| compound | space group | case | method | remark | result |
|---|---|---|---|---|---|
| Au1 Co1 S2 | R-3m | (10-10) surface plane, 3.8 Å slab | PET-OMat-S (machine-learned potential) | - | surface energy σ 0.68 J m-2 |
| Mg6 Pd5 Sn1 | C2/m | neutral V_Pd defect (site 3 of 3), 24-atom simulation cell, with respect to the elemental phases | r²SCAN+rVV10 | doubtful: it includes the strain energy of another functional's geometry | formation energy E_f 1.46 eV |